DFT results

| crystal | space group | case | theory | remark | result |
|---|---|---|---|---|---|
| BaCaLuAsO6 | F-43m | - | r2SCAN | - | CBM effective mass 0.39 m0 |
| Mo5CrN6 (molybdenum chromium nitride) | C2/m | - | PBEsol | - | shortest Mo–neighbor distance in the first coordination shell 2.116 Å; distance from Mo to its farthest first-shell neighbor 2.181 Å |
| titanium(IV) sulfide (TiS2) | - | nanosheet | LDA | - | lowest zone-center optical phonon frequency (negative if imaginary) 193.8 cm^-1 |
| V3O2F4 | Pmn21 | - | RPBE | doubtful: the gap is so narrow that the bands may be inverted | CBM effective mass 2.93 m0 |